{"formula": "HCOOH(ads) → COOH(ads) + H(ads) on Ir(111) with 1.9 nm⁻² of preadsorbed hexafluoroacetylacetonate", "case": "1.61 nm² cell, hfac: hexafluoroacetylacetonate", "xc": "harmonic transition-state theory on optB88-vdW//rev-vdW-DF2", "remark": "the same calculation in rev-vdW-DF2 missed its lab check on clean surfaces' barriers; any barrier to entering the layer is left out", "decadic logarithm of the reactive sticking coefficient at 300 °C in the absence of blocking by the layer": -3.7}
{"formula": "argutite (GeO₂)", "case": "Fe on the Ge site (Fe_{Ge}), charge 0, spin 1, about D2h symmetry, nucleus: O with 3 Ge at 1.87 to 1.93 Å, 4.31 Å from the atom with the most spin, mean of 2 alike", "xc": "HSE06", "a_iso(¹⁷O) [MHz]": 0.22, "electron–nuclear dipolar coupling constant T for ¹⁷O (A∥ = A_iso + 2T) [MHz]": 0.39, "¹⁷O quadrupolar coupling constant CQ [MHz]": 8.22, "ηQ": 0.12, "Voronoi spin population of the atom [electrons]": -0.004, "net p-electron spin within the atom's projector augmented-wave sphere [electrons]": -0.004}
{"formula": "Rh", "sg": "Fm-3m", "case": "randomly placed Ru atoms on Rh sites, 12.0 per 100 lattice sites, atoms at rest, averaged over directions", "xc": "LDA + Kubo-Greenwood on PBEsol geometries", "residual resistivity ρ0 [μΩ-cm]": 5.0, "ρ_res/c (c = defect concentration) [μΩ cm per % of sites]": 0.42}
{"formula": "NH₂/NH-terminated β-Si₃N₄(0001) with 6.0 NH₂ nm⁻² and 6.0 NH nm⁻²", "case": "O atom (in a molecule with no bond to the surface; bonded to C and Hf) of intact adsorbed Hf(MeCp)2Me(OMe), surface coverage 0.67 nm⁻²", "xc": "PBEsol ΔSCF on r2SCAN+rVV10 geometries", "remark": "its lab check passed, but had no case like this", "O 1s BE (vs. E_vac of the adsorbate-free surface, one-point calibration to experiment) [eV]": 535.51}
{"formula": "an O vacancy in amorphous In2O3 (in cells of 150 atoms)", "xc": "HSE06", "remark": "a learned potential made the glass; not checked against measurements; the RPA puts such levels lower in energy; leaves out sites that trap nothing; some of its traps are shallow in r2SCAN, and may ionise in a larger cell", "site-to-site standard deviation of the +2/0 thermodynamic transition level [eV]": 0.29, "SD of the (+2/0) CTL over sites, with any downhill hop taken in both charge states [eV]": 0.17}
{"formula": "amorphous-phase ZnSnO₃", "case": "reaction Zn-O + NH3 → Zn-NH2 + H-O of one molecule with one Zn-O bond, attack on Zn with 4 O ligands, at one bond of length 1.92 Å selected for a low TS, leaving O attached to 2 Zn and 1 Sn at 123° and 125° relative to the bond", "xc": "rev-vdW-DF2 on r2SCAN+rVV10 geometries", "remark": "barely checked against measurements; a learned potential made the glass; other bonds change too; probably about 0.2 eV too low, to judge by coupled cluster on molecules; the search is unsure in glasses with a metal; includes the molecule's move from another atom, where it may react more easily; the attacked bond doesn't fully break", "reaction barrier measured from the molecule's most stable state beside the bond [eV]": 0.78}
{"formula": "amorphous ternary oxide containing indium and zinc in a mole ratio of 1 to 5", "case": "O atom (bonded to 1 In and 2 Zn; to 1 In and 3 Zn without the defect; 2.99 Å from the defect) at interstitial H (charge -1; as H on metal; nearest metals Zn at 1.6 Å, Zn at 1.6 Å, Zn at 2.6 Å, Zn at 2.7 Å and Zn at 2.9 Å)", "xc": "HSE06 on r2SCAN geometries", "remark": "such values missed their lab check; a learned potential made the glass; the structure isn't a minimum in HSE06; usually not the lowest form at this charge; includes a lasting rearrangement of the glass", "¹⁷O C_Q [MHz]": -3.18}
{"formula": "the reaction Ni(CH2CHCH2)(Cp)* → Ni(cyclo[CCHCHCHCH])(CH2CHCH2)* + H* on Si-terminated NiSi2(111) precovered with 5.2 CH3 per nm²", "case": "1.15 nm² cell", "xc": "r2SCAN+rVV10//rev-vdW-DF2", "remark": "the same calculation in rev-vdW-DF2 missed its lab check on clean surfaces' barriers; only an estimate, as no saddle converged", "Ea from the adsorbed reactant [eV]": 0.91, "ETS − E(gas-phase reactant) [eV]": -0.01, "transition-state energy relative to that on the clean surface, both referenced to the gas phase [eV]": 0.83}
{"formula": "Mn-doped 2H-WS₂ (P63/mmc) with 4.17% of W sites substituted (7.7×10²⁰ cm⁻³)", "case": "3D bulk layered phase, charge-neutral ordered dopants, undoped r2SCAN+rVV10 cell, mm2 dopant site, no spin-orbit", "xc": "r2SCAN on r2SCAN+rVV10 geometries", "remark": "not checked against measurements; another form is close in energy, and other methods may prefer it; the valence band edge is ill-defined", "doping-induced energy shift of the lowest VBM sublevel, majority spin [eV]": -0.279, "weight of the valence band maximum (VBM) state in its lowest split level, majority spin [%]": 49, "energy of the second-lowest majority-spin VBM-derived level relative to the undoped VBM [eV]": 0.160, "majority-spin spectral weight of the second-lowest level of the split valence band edge [%]": 29, "ΔE of the third-lowest VBM-derived level on doping, majority spin [eV]": 0.470, "spectral weight of level 3 (third-lowest in energy) of the split valence band edge, majority spin [%]": 18}
{"formula": "amorphous-phase HfSiO₄", "case": "reaction Hf-O + HBr → Hf-Br + H-O of one molecule with one Hf-O bond, after reaction at a representative 2.11 Å Hf–O bond, attacked Hf with 6 O neighbours, leaving O with 1 Si and 2 Hf at 92°, 135° to the bond", "xc": "r2SCAN+rVV10", "remark": "a learned potential made the glass; other bonds change too; the attacked bond doesn't fully break", "Hf(attacked)–O(leaving) distance [Å]": 2.38, "distance between the attacked Hf and the Br of the molecule [Å]": 2.74, "interatomic distance between the reacting molecule's Br and the migrating H [Å]": 1.97, "distance d(O–H) between the leaving and transferred atoms [Å]": 1.00}
{"formula": "surface reaction Co(CH₂CHCH₂)(CO)₃* → Co(CH₂CHCH)(CO)₃* + H* on silicon-terminated CoSi₂(111) precovered with 2.7 N(CH₃)₂/nm²", "case": "simulation cell of 1.49 nm² in the surface plane", "xc": "rev-vdW-DF2", "remark": "this method missed its lab check on clean surfaces' barriers", "Ea from the adsorbed reactant [eV]": 0.31}
{"formula": "interstitial O near SiO₂ on the (0001) and (000-1) faces of 4H-SiC", "case": "2.0 Å into the amorphous SiO2 from interface 2, the C face, (000-1), of 4H-SiC against SiO2, bonded to 1 O + 1 Si at charge 0, bonded to 2 Si at charge -2", "xc": "HISS", "remark": "one site in one model; its rebonding leaves an atom further out short of a bond; not converged with the cell's size; its depth differs with its charge; the same calculation in HSE06 missed its lab check", "Et − Ev (-1/-2), 4H-SiC [eV]": 2.64}
{"formula": "wurtzite AlN", "sg": "P63mc", "case": "interstitial N next to interstitial N, charge +1, spin 1/2, about C1 symmetry, nucleus: Al with 5 N at 1.78 to 2.28 Å, 2.28 Å from the atom with the most spin", "xc": "r2SCAN on HSE06 geometries", "²⁷Al CQ [MHz]": -17.7, "Voronoi spin population of the atom [electrons]": 0.007}
{"formula": "RuTi", "sg": "Pm3̄m", "case": "Na on the Ru site (Na_{Ru})", "xc": "r2SCAN", "Na Bader charge [e]": 0.68, "μ(Na) [Bohr magnetons]": 0, "Ω_rel [Å3]": 5.1, "d_min(Na-Ti) [Å]": 2.69, "d_min(Na-Ru) [Å]": 3.07}
{"formula": "Si(111):H (1 H per top Si)", "case": "etch step (*Si)GeH2Cl + H(g) → *Si• + GeH3Cl(g) (H• breaking the last Ge-Si back bond, from the Ge side), periodic slab with a lateral area of 1.15 nm²", "xc": "HSE06-D3(BJ)//r2SCAN+rVV10", "remark": "this method missed its lab check on barriers; for an etchant aimed at that atom, though a free one may go elsewhere; no saddle was found; semilocal DFT tends to lower or remove radicals' barriers", "overall activation barrier including desorption (largest uphill energy difference from any state to a later one) [eV]": 0.37}
{"formula": "m-O₂Zr", "case": "C on the O site next to Hf on the Zr site (C_{O}–Hf_{Zr}), charge +1, spin 1/2, on the O site with 3 Zr at a mean 2.09 Å, about C1 symmetry, nucleus: O with 3 Zr at 2.13 to 2.29 Å and 1 Hf at 2.14 Å, 2.68 Å from the atom with the most spin", "xc": "HSE06", "net p-electron spin within the atom's projector augmented-wave sphere [electrons]": 0.008}
{"formula": "amorphous In-Ga oxide (In:Ga = 2:1)", "case": "O atom (neighbours Ga at 1.82 Å (which has 4 O), In at 2.17 Å (6 O), Ga at 2.23 Å (6 O), In at 2.28 Å (6 O)), defect-free, quenched sample 5, rearranged to a lower form, 1 eV broadening, energy scale calibrated to ZnO's measured peak", "xc": "LAK with a full core hole on r2SCAN geometries", "remark": "not checked against measurements; a learned potential made the glass", "oxygen K-edge photoabsorption cross section at peak 1 of 3 [Mb]": 1.25, "O K-edge absorption cross section at the 2nd of 3 peaks [Mb]": 0.73, "photoabsorption cross-section σ at the 3rd of 3 O K-edge peaks [Mb]": 0.77}
{"formula": "dissociative ionization of gas-phase WF₄(OH) by electron impact to give WF₃(OH)⁺ + F + 2e⁻", "xc": "CCSD(T)//ωB97X-D3(BJ)", "remark": "not checked against measurements", "thermochemical threshold at 0 K [eV]": 13.16}
{"formula": "amorphous ternary oxide containing indium and gallium in a mole ratio of 1 to 1", "case": "In atom (bonded to 6 O at 2.07 to 2.45 Å), non-defective cell, melt-quench realization 7", "xc": "r2SCAN", "remark": "such values missed their lab check, which had only other elements; a learned potential made the glass", "C_Q(¹¹⁵In) [MHz]": 209, "asymmetry parameter η of the electric field gradient tensor": 0.64}
{"formula": "amorphous In-Ga-Zn oxide (In:Ga:Zn = 1:4:1)", "case": "O atom (neighbours Ga at 1.83 Å (which has 4 O), Ga at 1.99 Å (5 O), Zn at 2.09 Å (4 O); 3.23 Å from the defect) at an O vacancy (charge 0; the missing O was bonded to 2 Ga and 1 Zn; nearest metals Zn at 1.3 Å, Ga at 1.5 Å, Ga at 2.9 Å, Ga at 3.2 Å and Ga at 3.3 Å)", "xc": "HSE06 on r2SCAN geometries", "remark": "such values missed their lab check; a learned potential made the glass", "¹⁷O C_Q [MHz]": 3.80, "asymmetry parameter η of the electric field gradient tensor": 0.85}
{"formula": "Mo substitution for Al at the (112)[11̄0] symmetric tilt GB in CuAl₂ (θ phase)", "case": "solute on the Al site 0.2 Å away from the interface plane, boundary area of 0.83 nm² per solute atom", "xc": "r2SCAN", "remark": "not checked against measurements", "E_seg vs. substitutional solute in bulk CuAl₂ (E_seg < 0: segregation favored) [eV]": -0.31}
{"formula": "H₃PO₄ attack on a Ge(OGeH₃)₂(OH)-OGeH₃ cluster representing GeO₂ with Ge–O bond rupture in aqueous medium", "case": "microsolvated by 3 extra waters, 1 mol/L etchant, associative route", "xc": "PBE0-D3(BJ)/SMD//B3LYP-D4", "remark": "this method missed its lab check", "product-complex free energy at 25 °C, referenced to the free reactants [kJ mol⁻¹]": 9.3}
{"formula": "ordered Ga₀.₇₅Al₀.₂₅P", "sg": "P4̄3m", "case": "interstitial Li (Liᵢ), chemically ordered alloy", "xc": "r2SCAN", "Bader charge of the Li atom in charge state +1 [e]": 0.86}
{"formula": "C", "sg": "Fd-3m", "case": "Co on C's site, net spin 2 μB at charge -1 and 3 μB at charge -2", "xc": "HSE06", "remark": "such energies were too low in their lab check", "Eem for electron capture at q = -1 (vertical, if radiative) [eV]": 0.55, "Franck-Condon photoionization energy for electron release from charge -2 [eV]": 1.01, "Eem for hole capture at q = -2 (vertical, if radiative) [eV]": 4.29, "E_opt (vertical), hole photoionization to the valence band from charge -1 [eV]": 4.74}
{"formula": "Al₃Zr", "sg": "I4/mmm", "case": "freestanding (001) thin film (t = 3.66 nm), D0_23, 25-layer slab, both surfaces Al-terminated, cut 2.14 Å above the underlying Al/Zr layer, T = 300 K, transport along [010]", "xc": "r2SCAN", "remark": "not checked against measurements", "ballistic-limit G/W (chemical potential shift Δμ = -0.2 eV) [G₀/nm]": 19.0, "ballistic-limit G/W (chemical potential shift Δμ = -0.1 eV) [G₀/nm]": 19.8, "ballistic-limit G/W (chemical potential shift Δμ = +0.1 eV) [G₀/nm]": 21.2, "ballistic-limit G/W (chemical potential shift Δμ = +0.2 eV) [G₀/nm]": 22.4}
{"formula": "ordered In₀.₂₅Al₀.₇₅As", "sg": "P4̄3m", "case": "B on the As site (B_{As}), ordered alloy, chemical potentials referenced to the elemental phases", "xc": "rev-vdW-DF2 with HSE06 band edges", "remark": "not checked against measurements", "energy of defect formation with the Fermi level at the gap centre [eV]": 2.45, "defect charge state q (EF at midgap) [e]": -2}
{"formula": "gaseous MoCl4(OEt)", "case": "name: tetrachloro(ethoxo)molybdenum", "xc": "G0W0@ωB97X-D3(BJ)//ωB97X-D3(BJ)", "remark": "not checked against measurements", "binding energy of the occupied level numbered 7 from the HOMO, degenerate sets counted once [eV]": 11.9, "binding energy of the occupied level numbered 8 from the HOMO, degenerate sets counted once [eV]": 12.5, "binding energy of the occupied level numbered 9 from the HOMO, degenerate sets counted once [eV]": 12.7, "binding energy of the occupied level numbered 10 from the HOMO, degenerate sets counted once [eV]": 12.9, "binding energy of the occupied level numbered 11 from the HOMO, degenerate sets counted once [eV]": 13.3, "binding energy of the occupied level numbered 12 from the HOMO, degenerate sets counted once [eV]": 13.6}
{"formula": "MgCp2 adsorbed on amorphous SiO2 with 4.1 OH per nm²", "case": "adsorbed without dissociation, 0.69/nm²", "xc": "r2SCAN+rVV10", "remark": "this method missed its lab check; partly dissociated, with a bond stretched by over 18%; one small patch, and a learned potential made the glass; the surface is metastable, as it has a lower form", "adsorption energy E_ads (negative = exothermic) [eV]": -1.13}
{"formula": "M-phase (P21/c) HfO₂ (111) film with 6 layers of metal ions and vacuum on both sides", "case": "unpassivated, 49 Å² cell containing 2 La_Hf and 1 oxygen vacancy, dopants in the first cation layer at the surface", "xc": "one-shot HSE06 on r2SCAN+rVV10 orbitals and geometries", "remark": "not checked against measurements; the k-mesh can miss a band edge", "ionisation energy I for the face near the dopant sites [eV]": 7.12, "far-side ionization potential (IP) [eV]": 7.75, "electron affinity Eea of the film face nearer the dopant atoms [eV]": 1.54, "electron affinity Eea of the film face away from the dopants [eV]": 2.17, "calculated band gap (counting any surface states) [eV]": 5.58}
{"formula": "TiB2", "sg": "P6/mmm", "case": "dissolved Sn, rich limits set by the pure elements or spontaneous vacancies, ignoring other compounds", "xc": "RPBE on r2SCAN geometries", "remark": "not checked against measurements; may not be converged with the cell's size; this route is in doubt", "equilibrium Ea for interstitial diffusion from the ground-state site, Ti-rich [eV]": 9.69, "equilibrium Ea for interstitial diffusion from the ground-state site, B-rich [eV]": 12.47}
{"formula": "Zn₂SnO₄ (P₄₁₂₂) with 6.25% Sb substitution for Zn (1.5×10²¹ cm⁻³)", "case": "periodically repeated neutral dopants, site with 4 O neighbors and point symmetry 2, r2SCAN lattice constants of the pristine host, no SOC", "xc": "r2SCAN", "remark": "the same calculation in HSE06 missed its lab check", "BM shift (undoped host, RBA, same electron density n) [eV]": 1.375, "m*_opt (undoped host, rigid bands, same electron concentration) [m0]": 0.471, "unscreened Drude plasma frequency of the pure host with equivalent rigid-band electron doping [eV]": 2.13}
{"formula": "Ga on As's site near the interface of Al2O3 on As-terminated GaAs(001)", "case": "1.5 Å into the GaAs from interface 2, the lower As-terminated (001) face of GaAs against Al2O3, at a site bonded to 1 Al + 1 As + 2 Ga", "xc": "HISS", "remark": "one site in one model; includes a wider rearrangement of the stack; the same calculation in HSE06 missed its lab check", "effective Hubbard correlation energy U of the defect at charge -1 [eV]": 0.21}